At the PBEsol level, Sr3In2O5Se (space group P4/mmm, tetragonal) (remark: doubtful) shows a harmonic average of the effective mass of holes over crystal directions of 1.095 mₑ.
At the HISS level, PbZn3Se3Te (space group Pmm2, orthorhombic) (remark: doubtful) shows a harmonic average of the effective mass of holes over crystal directions of 0.353 mₑ.
According to r2SCAN+rVV10+SOC, SrCaNBr (space group P-3m1) (remark: doubtful) has a harmonic average of the effective mass of holes over crystal directions of 4.435 mₑ.
According to r²SCAN, BaSe3 (barium triselenide) (space group Cmcm, orthorhombic) has a harmonic average of the effective mass of holes over crystal directions of 0.420 mₑ and a total-energy difference E − E_P-421m of 57.87 meV/atom.
At the WC level, NaKSeS (space group P3m1, trigonal) shows a harmonic average of the effective mass of holes over crystal directions of 1.176 mₑ.
According to r²SCAN, Sr4CdHgP2As2 (space group Pm) has a harmonic average of the effective mass of holes over crystal directions of 0.139 mₑ.
According to r²SCAN, KAgMgS2 (space group P2/c, monoclinic) (remark: doubtful) has a harmonic average of the effective mass of holes over crystal directions of 0.731 mₑ.
At the r²SCAN level, Ir4P4TeS3 (space group R3, rhombohedral) shows a harmonic average of the effective mass of holes over crystal directions of 0.663 mₑ, a frequency of the highest optical mode at Γ in the computed cell of 447.9 1/cm and a mixing energy relative to IrPTe and IrPS in the P213 structure of 74.26 meV/atom.
At the MS0 level, Fr2CsI3Cl6 (space group C2/m, monoclinic) (remark: doubtful) shows a harmonic average of the effective mass of holes over crystal directions of 1.725 mₑ.
According to MGGAC, NaScCdH6 (space group P-6) has a harmonic average of the effective mass of holes over crystal directions of 1.745 mₑ.
At the r²SCAN level, MgB2Se4 (space group I4/m) shows a harmonic average of the effective mass of holes over crystal directions of 0.549 mₑ and a frequency of the highest optical mode at Γ in the computed cell of 712.6 1/cm.
At the r2SCAN+D4 level, Sr3As2 (tristrontium diarsenide) (space group P-3m1, trigonal) shows a harmonic average of the effective mass of holes over crystal directions of 0.352 mₑ.
At the r²SCAN level, Ca4N2ClI (space group P-6m2, hexagonal) shows a harmonic average of the effective mass of holes over crystal directions of 0.796 mₑ.
At the r2SCAN+rVV10 level, LiAgTeBr6 (space group R3, rhombohedral) (remark: doubtful) shows a harmonic average of the effective mass of holes over crystal directions of 2.265 mₑ.
At the v2-sregTM level, Ca2AuO2I (space group R-3m, rhombohedral) shows a harmonic average of the effective mass of holes over crystal directions of 0.606 mₑ.
At the OFR2 level, Lu4O4HF3 (space group Pm, monoclinic) (remark: doubtful) shows a harmonic average of the effective mass of holes over crystal directions of 2.616 mₑ.
At the SOGGA level, HgTl2PbCl4 (space group C2/m) shows a harmonic average of the effective mass of holes over crystal directions of 0.472 mₑ.
According to r²SCAN, Cu2CdSiSe2Te2 (space group C2) has a harmonic average of the effective mass of holes over crystal directions of 0.227 mₑ and a frequency of the highest optical mode at Γ in the computed cell of 381.8 1/cm.
According to AK13, Ga2In2As3Sb (space group Fmm2) has a harmonic average of the effective mass of holes over crystal directions of 0.104 mₑ.
According to PBEsol, MgPb2S2Se (space group Immm) has a harmonic average of the effective mass of holes over crystal directions of 0.226 mₑ.
According to r²SCAN, Sr4BaS5 (space group I4/mmm, tetragonal) has a harmonic average of the effective mass of holes over crystal directions of 0.581 mₑ.
According to r²SCAN, Sr2InO3F (space group P4/nmm, tetragonal) has a harmonic average of the effective mass of holes over crystal directions of 0.840 mₑ.
At the r2SCAN+D3(BJ) level, TiSn3SSe7 (space group P3m1, trigonal) shows a harmonic average of the effective mass of holes over crystal directions of 0.189 mₑ.
At the HSE06 level, Ga6NP4As (space group P3m1, trigonal) (remark: doubtful: the gap is so narrow that the bands may be inverted) shows a harmonic average of the effective mass of holes over crystal directions of 0.182 mₑ.